crystal	space group	case	method	remark	frequency of the lowest Γ-point optical mode (negative values denote imaginary frequencies) [1/cm]
D022 Ga₃Nb	-	10 GPa	PBE	-	85.07
CeLaNiO₄	I4mm	-	PET-OMat-S (machine-learned potential)	doubtful: it relaxed to a cell whose proportions differ from the given one's by over 8%	38.92
AlGaO₃	R32	-	PBE	-	178.8
LaO₆SrTaZn	F4̄3m	-	MACE-MPA-0+D3(BJ) (machine-learned potential)	-	-235.9
NaNbO2	P3m1	-	MACE-MPA-0 (machine-learned potential)	doubtful: it relaxed to a cell whose proportions differ from the given one's by over 8%	53.59
NiCoIrAl3	P4mm	-	PET-OMat-S (machine-learned potential)	-	114.5
WMoTe4	P-6m2	at 3 GPa	rev-vdW-DF2	-	32.89
Ge₄PdPt₃	Pm	-	PET-OMat-S (machine-learned potential)	-	44.15
Ga2PSb	P-4m2	-	optB88-vdW	-	65.79
HfN₂Nb	P6̄m2	-	SevenNet-l3i5 (machine-learned potential)	-	117.4
AgAl₂Co₂	R3̄m	-	EAM (force field)	doubtful: it relaxed to a cell whose proportions differ from the given one's by over 8%	52.82
thorium monosilicide (ThSi)	P6₃/mmc	under uniaxial strain of +3% in the [0001] direction, other dimensions fixed	r2SCAN	-	-35.73